Computed values

Q: What does r2SCAN meta-GGA give for ScPtAl (space group Pnma)?
A: The √⟨v_F²⟩ is 4.62 10⁵ m/s.

Q: What does r2SCAN meta-GGA give for YRu3Si2 (space group P6/mmm)?
A: The √⟨v_F²⟩ is 5.60 10⁵ m/s.

Task: estimate the r2SCAN meta-GGA result for YNiAsO (space group P4/nmm).
Answer: √⟨v_F²⟩ 5.21 10⁵ m/s and plasma frequency anisotropy ωp,mid/ωp,min 8.9

Q: What does r2SCAN meta-GGA give for ThMnRh2 (space group Fm-3m)?
A: The √⟨v_F²⟩ is 5.11 10⁵ m/s and the majority-spin plasma frequency squared minus minority-spin plasma frequency squared is -0.7 eV².

Task: estimate the r2SCAN meta-GGA result for LaZn2 (space group Imma).
Answer: √⟨v_F²⟩ 3.47 10⁵ m/s and plasma frequency anisotropy ωp,mid/ωp,min 1.0

Task: estimate the r2SCAN meta-GGA result for Sc2HfNi2Ge3 (space group Cmcm).
Answer: √⟨v_F²⟩ 2.85 10⁵ m/s

Q: What does r2SCAN meta-GGA give for LiPd2Sb (space group Fm-3m)?
A: The √⟨v_F²⟩ is 8.80 10⁵ m/s.

Task: estimate the r2SCAN meta-GGA result for Ni2CuBe (space group Fm-3m).
Answer: √⟨v_F²⟩ 6.75 10⁵ m/s

Q: What does r2SCAN meta-GGA give for ZrGeSb (space group P4/nmm)?
A: The √⟨v_F²⟩ is 7.05 10⁵ m/s and the anisotropy ratio of the plasma frequency (max/min) is 2.20.

Q: What does r2SCAN meta-GGA give for Ti3B4 (space group Immm)?
A: The √⟨v_F²⟩ is 4.50 10⁵ m/s.

Q: What does r2SCAN meta-GGA give for NbGeSb (space group P4/nmm)?
A: The √⟨v_F²⟩ is 3.88 10⁵ m/s and the anisotropy ratio of the plasma frequency (max/min) is 1.11.

Task: estimate the r2SCAN meta-GGA result for Nb5Te4 (space group I4/m).
Answer: √⟨v_F²⟩ 3.47 10⁵ m/s

Q: What does r2SCAN meta-GGA give for HfNb2H4 (space group I41/a)?
A: The √⟨v_F²⟩ is 3.62 10⁵ m/s and the plasma frequency anisotropy ωp,mid/ωp,min is 1.2.

Task: estimate the r2SCAN meta-GGA result for CsTi4Cu2Bi2 (space group P4/mmm).
Answer: √⟨v_F²⟩ 3.05 10⁵ m/s and plasma frequency anisotropy ωp,mid/ωp,min 9.7

Q: What does r2SCAN meta-GGA give for LiNi2Si (space group Fm-3m)?
A: The √⟨v_F²⟩ is 5.95 10⁵ m/s.

Q: What does r2SCAN meta-GGA give for TiP-type ZrAs (space group P63/mmc)?
A: The √⟨v_F²⟩ is 4.43 10⁵ m/s.

Q: What does r2SCAN meta-GGA give for Y5Ac4Rh3Au3 (space group R3)?
A: The √⟨v_F²⟩ is 1.64 10⁵ m/s.

Task: estimate the r2SCAN meta-GGA result for AlTi4N3 MAX phase.
Answer: √⟨v_F²⟩ 2.99 10⁵ m/s

Task: estimate the r2SCAN meta-GGA result for ScCuGe (space group P-62m).
Answer: √⟨v_F²⟩ 3.75 10⁵ m/s and anisotropy ratio of the plasma frequency (max/min) 1.65

Task: estimate the r2SCAN meta-GGA result for LaPd2Si (space group Pnma).
Answer: √⟨v_F²⟩ 3.12 10⁵ m/s

Q: What does r2SCAN meta-GGA give for BaMgGa (space group P-62m)?
A: The √⟨v_F²⟩ is 2.49 10⁵ m/s and the plasma frequency anisotropy ωp,mid/ωp,min is 1.0.

Q: What does r2SCAN meta-GGA give for TaNi3 (space group P21/m)?
A: The √⟨v_F²⟩ is 2.81 10⁵ m/s.

Task: estimate the r2SCAN meta-GGA result for ScNbSn (space group P63/mmc).
Answer: √⟨v_F²⟩ 3.24 10⁵ m/s

Q: What does r2SCAN meta-GGA give for V3Co3Ni17P6 (space group R3m)?
A: The √⟨v_F²⟩ is 0.98 10⁵ m/s.

Task: estimate the r2SCAN meta-GGA result for SrPt3P (space group P4/nmm).
Answer: √⟨v_F²⟩ 4.62 10⁵ m/s

Task: estimate the r2SCAN meta-GGA result for Sc2W2AlC2N (space group P63/mmc).
Answer: √⟨v_F²⟩ 2.11 10⁵ m/s

Task: estimate the r2SCAN meta-GGA result for Sc2ZrAs (space group I-4).
Answer: √⟨v_F²⟩ 1.50 10⁵ m/s

Q: What does r2SCAN meta-GGA give for Ir2FeAl (space group Fm-3m)?
A: The √⟨v_F²⟩ is 4.59 10⁵ m/s.

Task: estimate the r2SCAN meta-GGA result for D0a NbPt3.
Answer: √⟨v_F²⟩ 3.82 10⁵ m/s

Q: What does r2SCAN meta-GGA give for NbIr2B2 (space group P31)?
A: The √⟨v_F²⟩ is 2.38 10⁵ m/s.

Q: What does r2SCAN meta-GGA give for TiFeSb (space group F-43m)?
A: The √⟨v_F²⟩ is 4.15 10⁵ m/s.

Q: What does r2SCAN meta-GGA give for antiperovskite Mn3RhN?
A: The √⟨v_F²⟩ is 3.48 10⁵ m/s.